[LC-ωPBE-D3(BJ)/SMD//B3LYP-D4] cleavage of the Si–Br bond by water, assisted by HF, in the SiH(SiH3)2–Br cluster model of halogen-etched silicon in aqueous solution, microsolvated by 3 extra waters, 1 mol/L etchant, associative route (remark: this method missed its lab check; no saddle was found, so a constrained structure stands in for it): ΔG‡(TS1) vs. separated reactants (Si–O formation, 25 °C) = 32.9 kJ/mol
[HSE06 + one-dimensional multiphonon theory] wurtzite zinc oxide, N_O, net magnetization 2 μB (q = +1), 1 μB (q = 0) (remark: one charge is never the lowest (negative U); from an extrapolated curve; other routes probably dominate; depends on where the coupling is taken; such values missed their lab check badly, and real capture can be far faster): σ_n(T = 300 K) for direct multiphonon capture of an electron at a defect of charge +1 = 4.2e-20 cm², σ_n(T = 150 K) for direct multiphonon capture of an electron at a defect of charge +1 = 8.7e-22 cm², σ_n(T = 450 K) for direct multiphonon capture of an electron at a defect of charge +1 = 5.5e-19 cm², nonradiative electron capture coefficient at 300 K, direct multiphonon emission, for a center initially in charge state +1 = 9.8e-13 cm³/s, E_a of the electron capture cross section around 300 K, defect initially in charge state +1 = 0.17 eV
[ωB97X-D3(BJ)] gaseous NiBr(NH2)⁻, doublet, anion of: amidobromonickel: Hirshfeld atomic charge of Ni = -0.13 e, Hirshfeld atomic charge of Br = -0.49 e, Hirshfeld fragment charge of the amide (NH2) ligand = -0.38 e, unpaired spin population on nickel from Hirshfeld analysis = 0.91, unpaired spin population on bromine from Hirshfeld analysis = 0.03, Hirshfeld spin on NH2 = 0.06
[LC-ωPBE + transition-state theory with a kT/h prefactor] near-interface N dangling bond with three Ga back bonds for SiO2 on polar-oriented Al0.25Ga0.75N, 0.9 Å into the Al0.25Ga0.75N from interface 2, the N face, (000-1), of Al0.25Ga0.75N against SiO2, total charge 0, reaction: N• + H2 → N-H + H (remark: one path at one site in one model; a route with other bond changes is lower; a higher saddle may be missing; not checked against measurements): log10 of the ZPE-corrected forward rate constant in s⁻¹ at 125 °C = -2.0, log10 of the ZPE-corrected forward rate constant in s⁻¹ at 400 °C = 4.3, log10 k_r (s⁻¹, ZPE-corrected, T = 125 °C) = -8.4, log10 k_r (s⁻¹, ZPE-corrected, T = 400 °C) = 0.6
[DFT (r2SCAN)] Σ83 (735)[11-2] symmetric tilt grain boundary in bcc Mo: largest interstitial site radius, taken to the nearest atomic centre rather than the atom's surface = 2.18 angstrom
[HSE06 on r2SCAN geometries] InGaZnO4 (amorphous, quench rate = 3 K/ps), O atom (bonded to 2 In and 1 Zn at 1.89 to 2.06 Å) (the lower in coupling of 2 such), defect-free quenched configuration #3 (remark: such values missed their lab check; a learned potential made the glass): ¹⁷O quadrupolar coupling constant C_Q = 4.82 MHz
[DD-PBE0 on HSE06 geometries] HZO [Pc], H_i–H_i pair, polar orthorhombic phase, Hf and Zr in alternate (001) planes, charge -1, spin 1/2, about C1 symmetry, nucleus: Hf with 7 O at 2.06 to 2.24 Å, 6.36 Å from the atom with the most spin, mean of 2 alike (remark: this charge is never the stable one): site spin magnetisation (Voronoi-cell integration) = 0.008 electrons
[optB88-vdW//rev-vdW-DF2] tricobalt boride [Pnma] (remark: not checked against measurements; a lower electronic state may exist): formation enthalpy at 298 K including harmonic vibrational contributions = -0.165 eV/atom
[hybrid DFT (HSE06)] a Ga dangling bond (backed by three As) near the interface of Al2O3 on In0.5Ga0.5As(110), 0.8 Å into the In0.5Ga0.5As from interface 2, the lower (110) face of In0.5Ga0.5As against Al2O3 (remark: one site in one model; this method missed its lab check): isotropic part of the 69Ga hyperfine tensor at the atom with the largest spin, charge state 0 = 1973.8 MHz
[DLPNO-CCSD(T)/CBS//B3LYP-D4 plus ωB97M-V/SMD solvation] HF-induced Si–C bond scission in SiF3–CH3 (low-k OSG cluster model) in water, 1 further explicit water, etchant at 1 mol/L, associative path (remark: this method missed its lab check; in ωB97M-V/SMD it lies below a neighboring minimum, so is no barrier from that side): relative Gibbs energy of TS1 (Si-F bond forming and H transfer, 25 °C, separated reactants taken as zero) = 57.9 kJ/mol
[DD-RSH-CAM + a hydrogenic model with r2SCAN's band mass] zinc-blende InAs [F-43m], Zn on In's site (remark: spin-orbit coupling matters here, and is left out; this method missed its lab check): acceptor ionization energy (-/0) = 0.02 eV, (-/0) thermodynamic transition level below the conduction band edge = 0.51 eV [experiment: InAs (F-43m): defect level above the valence band = 25 meV (for Zn, acceptor)]
[B2GP-PLYP-D3(BJ)//ωB97X-D3(BJ)] gas-phase dissociative ionization e⁻ + ZrCl4(SMe2) → ZrCl3(SMe2)⁺ + Cl + 2 e⁻ (remark: not checked against measurements): thermochemical threshold at 0 K = 10.83 eV
[DFT (PBEsol)] LuRu [Pm-3m] (remark: not checked against measurements): squared Drude plasma energy = 52.6 eV²
[HSE06 ΔSCF on r2SCAN+rVV10 geometries] amorphous SiO2 with 4.1 F per nm², Al atom (in CH3AlCl; bonded to C and Cl, and to 2 O of the surface) of reacted AlMe2Cl (split into CH3AlCl (on O) and CH3 (on Si)), coverage 0.69 per nm² (remark: not checked against measurements; one small patch, and a learned potential made the glass; the surface is metastable, as it has a lower form; other products may be lower): Al 2p3/2 core-electron binding energy shift (ΔCEBE) relative to Al attached to 2 C and Cl in an isolated (CH3)2AlCl molecule = -0.03 eV
[r2SCAN + Boltzmann transport] fcc gold: phonon-limited electrical resistivity at 295 K = 2.81 μΩ-cm, phonon-limited electrical resistivity at 373 K = 3.57 μΩ-cm, phonon-limited electrical resistivity at 673 K = 6.48 μΩ-cm
[scalar-relativistic CCSD(T)] I + Ta system (two neutral atoms in free space), lowest state found, impact parameter b = 0, vs. E_cm (remark: not checked against measurements; lacks spin-orbit coupling, which matters here; less sure, as one determinant describes the pair poorly): distance of closest approach at 1 eV = 2.050 angstrom, distance of closest approach at 3 eV = 1.967 angstrom
[harmonic transition-state theory on rev-vdW-DF2] reaction Al(CH3)* → Al* + CH3* on Al-terminated Al3Ti(110) (remark: this method missed its lab check on barriers): log10 of the forward rate constant in s⁻¹ at 200 °C = 0.7, log10 of the forward rate constant in s⁻¹ at 300 °C = 2.7, log10 of the forward rate constant in s⁻¹ at 400 °C = 4.1, lg(k_rev/s⁻¹) at 300 °C, site-normalised, unit coverages = 7.4
[rev-vdW-DF2] Ti(N(CH3)2)2CpN adsorbed on N/Ti-terminated TiN(100): net atoms-in-molecules (AIM) charge of the adsorbate = -1.20 e, ΔΦ upon adsorption (1 adsorbate per 1.34 nm²) = 0.67 eV, ω_max of the adsorbate (harmonic) = 3125 cm-1
[hybrid DFT (HSE06)] single O2 molecule in an interstitial position in amorphous 1:1 Ga-Zn oxide, void-edge site that at charge 0 holds end-on triplet O2, distal O not bonded to a metal, proximal O 2.39 Å from Zn, E_F at the conduction band bottom, measured against gas-phase O2 (remark: a learned potential made the glass; not checked against measurements, and a related check on crystals missed; without dispersion; one site in one model): defect formation energy, q = 0 = 0.71 eV, defect formation energy, q = -1 = -0.47 eV, defect formation energy, q = -2 = -0.98 eV
[r2SCAN+rVV10] one Al atom on free-standing monolayer h-BN with a six-atom hole (one ring) (remark: this method missed its lab check): E_sheet + E_free atom − E_sheet+atom at the most stable site = 5.59 eV, energy at the most stable site relative to bulk Al = -1.85 eV, energy at the global minimum site vs. adatom on the pristine sheet = -5.29 eV
[one-shot HSE06 on r2SCAN+rVV10 orbitals and geometries] a free-standing (001) film of 6 cation layers cut from monoclinic (P21/c) ZrO2, with 4 H2O taken up on each face per 27 Å² cell (remark: the same calculation in r2SCAN+rVV10 missed its lab check): surface energy (mean of both faces, relative to the crystal and free H2O at 0 K) = -0.7 J m-2, reaction energy per H2O taken up by the bare film (negative if exothermic) = -0.899 eV
[r2SCAN-D4//ωB97X-D3(BJ)] gas-phase ligand exchange between RhCl(CO)2 and Si2H6 to form RhH(CO)2 and SiH3SiH2Cl (remark: not checked against measurements): enthalpy of reaction at 298 K = 10.4 kJ/mol
[hybrid DFT (HSE06)] 2H-molybdenum disulfide [P6_3/mmc], H_i, 2H polytype, at the measured lattice, charge 0, Cs symmetry, local vibrational mode: the 2nd highest of 3, a bend or wag of H across its bond to S: harmonic vibrational frequency = 649 cm-1
[detailed balance with unit sticking on optB88-vdW//rev-vdW-DF2] Al(CH3)2Cp adsorbed on Al-terminated θ-CuAl2(001) (remark: the same calculation in rev-vdW-DF2 missed its lab check on binding energies): log10(k_des/s⁻¹) at 200 °C = 9.1, log10(k_des/s⁻¹) at 300 °C = 11.0, log10(k_des/s⁻¹) at 400 °C = 12.2